First-principles data

1. Ti2W3As4 [P4_2/m, No. 84]: r²SCAN density 10.11 g/cc, formation energy ΔEcp relative to the most competing phases 35 meV atom⁻¹, E_coh per atom 5.44 eV per atom, DOS at EF 0.34 per eV per atom
2. MgTiO3 [R3, No. 146], non-spin-polarized: r2SCAN+U density 3.86 g/cc; vs experimental value: MgTiO3 (hexagonal, R-3): density 3.85 g/cm³ (298 K)
3. TlMoCl3 [P2_1/m, No. 11]: r2SCAN+U+rVV10 density 4.92 g/cc, formation energy ΔEcp relative to the most competing phases 155 meV atom⁻¹
4. TlBa2Ca2Cu3O9 (Tl-1223): r²SCAN density 6.45 g/cc, formation energy ΔEcp relative to the most competing phases 23 meV atom⁻¹, E_coh per atom 4.67 eV per atom, DOS at EF 0.20 per eV per atom
5. NaHoF4 [P3, No. 143]: r2SCAN+rVV10 density 6.30 g/cc, formation energy ΔEcp relative to the most competing phases -37 meV atom⁻¹
6. WCl4 [Cmmm, No. 65]: r²SCAN density 4.24 g/cc, E_coh per atom 3.60 eV per atom; vs experimental value: WCl4 (C2/m): density 4.62 g/cm³ (288 to 298 K), cohesive energy 3.76 eV per atom (heats of formation)
7. Co6AlB6 [Cmmm, No. 65]: r²SCAN density 6.99 g/cc, E_coh per atom 5.57 eV per atom, DOS at EF 0.333 per eV per atom
8. Sr2Fe3O3S2 [Pbam, No. 55]: r²SCAN density 5.08 g/cc, formation energy ΔEcp relative to the most competing phases 75 meV atom⁻¹, E_coh per atom 4.97 eV per atom
9. 1T-NbTe2: r2SCAN+rVV10 density 7.10 g/cc, formation energy ΔEcp relative to the most competing phases 34 meV atom⁻¹, E_coh per atom 4.44 eV per atom, DOS at EF 0.66 per eV per atom; vs experimental value: NbTe2 (hexagonal): density 7.62 g/cm³
10. TlNiCl3 [P63/mmc]: r2SCAN+U density 5.08 g/cc, formation energy ΔEcp relative to the most competing phases -15 meV atom⁻¹
11. Rb2LiCoF6 [Fm-3m, No. 225]: r²SCAN density 4.28 g/cc, formation energy ΔEcp relative to the most competing phases -7 meV atom⁻¹, E_coh per atom 4.09 eV per atom
12. CaSi2CN2 [Cm, No. 8]: r²SCAN density 3.28 g/cc, E_coh per atom 5.77 eV per atom
13. GdPdCu4 [F-43m, No. 216]: r²SCAN density 9.86 g/cc, formation energy ΔEcp relative to the most competing phases -21 meV atom⁻¹, E_coh per atom 4.27 eV per atom, DOS at EF 0.48 per eV per atom
14. hexagonal CsVCl3 [P6_3/mmc, No. 194]: PBE density 3.36 g/cc, formation energy ΔEcp relative to the most competing phases -50 meV atom⁻¹, E_coh per atom 3.70 eV per atom
15. Li2VBeH6 [P2_1, No. 4]: r²SCAN density 1.57 g/cc, E_coh per atom 2.85 eV per atom
16. RhPS [Pmn2_1, No. 31]: PBE density 5.84 g/cc, formation energy ΔEcp relative to the most competing phases 39 meV atom⁻¹, E_coh per atom 4.81 eV per atom; vs experimental value: RhPS (pyrite type): density 6.14 g/cm³ (298 K, X-ray density)
17. Ba2AuIrO6 [I4/m, No. 87]: r²SCAN density 8.73 g/cc, formation energy ΔEcp relative to the most competing phases 100 meV atom⁻¹, E_coh per atom 4.79 eV per atom
18. RbCuZnF6 [Imma, No. 74]: r²SCAN density 4.15 g/cc, formation energy ΔEcp relative to the most competing phases -19 meV atom⁻¹, E_coh per atom 3.61 eV per atom
19. CsHgF [P4/nmm, No. 129]: r²SCAN density 6.61 g/cc, formation energy ΔEcp relative to the most competing phases 72 meV atom⁻¹, E_coh per atom 2.51 eV per atom
20. Cs5Au2Bi [C2/m, No. 12]: PBE density 4.00 g/cc, formation energy ΔEcp relative to the most competing phases 19 meV atom⁻¹, E_coh per atom 1.84 eV per atom
21. Pt6Be2Al7 [C2/m, No. 12]: r²SCAN density 9.94 g/cc, formation energy ΔEcp relative to the most competing phases 92 meV atom⁻¹, E_coh per atom 5.36 eV per atom, DOS at EF 0.25 per eV per atom
22. YCo3P2 [P6/mmm, No. 191]: r²SCAN density 6.92 g/cc, E_coh per atom 4.91 eV per atom, DOS at EF 0.34 per eV per atom
23. OsTa4VO3 [Amm2, No. 38]: PBE density 13.78 g/cc, formation energy ΔEcp relative to the most competing phases 123 meV atom⁻¹, E_coh per atom 7.55 eV per atom, DOS at EF 0.52 per eV per atom
24. RaOs2O6 [Cmcm, No. 63]: r²SCAN density 9.23 g/cc, formation energy ΔEcp relative to the most competing phases 31 meV atom⁻¹, E_coh per atom 5.49 eV per atom